Task: estimate the r2SCAN with HSE06's shift result for amorphous (SiO₂)₀.₆₂₅(La₂O₃)₀.₂₅(GeO₂)₀.₁₂₅ (remark: a learned potential made the glass).
Answer: n at 633 nm 1.757

Q: What does r2SCAN with HSE06's shift give for amorphous In₂O₃–ZnO (86.9 mol% In₂O₃, 13.1 mol% ZnO) (remark: a learned potential made the glass)?
A: The n at 633 nm is 2.160.

Task: estimate the r2SCAN with HSE06's shift result for amorphous H₅₀Si₃₂N₁₈ (density 1.859 g/cm³) (remark: a learned potential made the glass; this method failed a lab check: refractive index).
Answer: n at 633 nm 2.083

Q: What does r2SCAN with HSE06's shift give for amorphous Si₀.₇₂La₀.₂₈O₁.₀₂₉N₀.₅₅₄ (remark: a learned potential made the glass)?
A: The n at 633 nm is 1.874.